DFT results

formula  symmetry  case  method  calculated bandgap energy [eV]
rhombohedral Ge7SSe5Te  R3m  -  HSE  0.6
tetragonal PdZr  P4/nmm  using the NbPd cell parameters  HSE  0.0
tetragonal AlGaSc2N4  I-4  under uniaxial strain of +3% in the [110] direction  DSH  4.6
cubic IrUSb  F-43m  -  DFT-LDA  0.0